First-principles data

Formula; Symmetry; Method; Remark; Energy of mixing from BaSrSnGe and BaSrPbGe in the Amm2 structure [meV/atom]
Ba3Sr3Sn2PbGe3; C2; TM; doubtful: it includes the strain energy of another functional's geometry; 0.864